Simulation summary

Q: What does r2SCAN give for the (101) facet of Pt3Cu4 in #139 (d_slab = 8.2 Å)?
A: The surface energy is 2.00 J/m².

Q: What does r2SCAN give for TaNb2N3 in #44?
A: The lattice constant a is 2.948 Å, the lattice constant b is 17.27 Å and the lattice constant c is 5.106 Å.

Task: estimate the MS-B86bl result for the point defect Ir_Cu in chalcopyrite CuAlTe2 (1 out of 8) (remark: doubtful: it includes the strain energy of another functional's geometry).
Answer: substitution energy 2.28 eV

Task: estimate the PBEsol result for the (101) facet of Ti3Pd2 in #123 (d_slab = 11.2 Å).
Answer: mean distance to the nearest neighbour 2.634 Å, distance between the film's outermost nuclei 10.72 Å and shortest distance between two atoms 2.453 Å

Q: What does r2SCAN give for Ba3CaPd2O6 in C2?
A: The density is 6.381 g/cm³, the mean distance to the nearest neighbour is 2.209 Å, the lattice constant a is 5.513 Å, the lattice constant b is 13.06 Å, the lattice constant c is 5.512 Å and the β of the conventional cell is 93.96 °.

Task: estimate the PBEsol result for ordered ZrCuSi0.75Ge0.25As in #121.
Answer: energy of formation -0.68 eV per atom

Q: What does r2SCAN give for the point defect Mg_Tl in ScTlIn2Cl6 in #146 (1 out of 4)?
A: The net spin moment of the cell is 1 μB and the largest spin moment on one atom is 0.233 μB.

Task: estimate the r2SCAN result for Si substituting for Bi (8-fold site) in RuBi2O6 in C2/m (1 in 8) (remark: doubtful: the result may have an error that comes from the set-up or the analysis).
Answer: mean distance from the doped site to its 8 nearest neighbours 2.226 Å

Task: estimate the HSE06+BSE result for TlInCl6 in #5.
Answer: binding energy of the lowest direct exciton 1.355 eV and energy of the lowest bright exciton 2.723 eV

Q: What does rMS-RPBEl give for the point defect Se_O in a sheet of Ge2O3 (1 out of 18) (remark: doubtful: it includes the strain energy of another functional's geometry)?
A: The substitution energy is 3.09 eV.

Task: estimate the PBEsol result for the neutral point defect V_Hf in HfMo2 in #227 (Hf-rich environment, 24 atoms per supercell).
Answer: defect formation energy 5.82 eV

Q: What does EAM (force field) give for Ni2CuAl2 in #160 (remark: doubtful: it relaxed to a cell whose proportions differ from the given one's by over 8%)?
A: The lowest optical phonon at the zone centre (negative if imaginary) is 48.37 cm⁻¹.

Q: What does OFR2 give for the point defect Pt_Ni (site 4 of 5) in Ru2Co3Ni5 in #156 (20% Pt-doped)?
A: The density of states within about 0.4 eV of the Fermi level is 1.231 states/eV per atom, the spin polarisation near the Fermi level is -37.98 %, the net spin moment of the cell is 7.345 μB and the largest spin moment on one atom is 1.854 μB.

Q: What does SOGGA11 give for the point defect Hf_W in χ-WCo3 (1 out of 6) (remark: doubtful)?
A: The net spin moment of the cell is 0.001 μB and the largest spin moment on one atom is 0.000 μB.

Q: What does SCAN+rVV10 give for the (10-10) surface of MnSe in P63mc (10.8 Å film) (remark: not the ground state)?
A: The net moment is 2.50 μB per atom.

Task: estimate the r2SCAN result for the neutral point defect Ge_Sb in GeSb2Te4 in #166 (cell size N_atoms = 28).
Answer: density of states within about 0.4 eV of the Fermi level 0.398 states/eV per atom

Q: What does HISS+SOC give for the (11-20) surface of Ga3Al2PSb4 in R3m (4.2 Å film)?
A: The computed smallest direct gap is 2.265 eV.

Q: What does r2SCAN give for wolframite-type InVO4 in P2/c?
A: The hole mass (harmonic mean over directions) is 1.230 m_e.

Task: estimate the r²SCAN+rVV10 result for the neutral point defect V_Ge in half-Heusler NbCoGe (pure-element reservoirs, 48-atom supercell).
Answer: defect formation energy 5.80 eV

Task: estimate the r2SCAN result for the neutral point defect V_Pd (site 2 of 4) in Pd7In3 in #12 (Pd-rich environment, 30 atoms per supercell).
Answer: defect formation energy 1.10 eV

Q: What does N12 give for Pt3Sn2 in #62 (remark: doubtful: it includes the strain energy of another functional's geometry)?
A: The energy of formation is -0.49 eV per atom.

Task: estimate the HISS result for the (010) facet of Na3Sr2CaSb2Bi in #38 (d_slab = 20.9 Å).
Answer: ionization potential 2.96 eV

Task: estimate the HSE06 result for the point defect Ti_Mo in MoNi5 in #216 (1 out of 4).
Answer: density of states within about 0.4 eV of the Fermi level 0.529 states/eV per atom

Q: What does PBEsol+D3(BJ) give for ordered InSe0.5S0.5 in #186 (remark: doubtful: it includes the strain energy of another functional's geometry)?
A: The energy of formation is -0.50 eV per atom.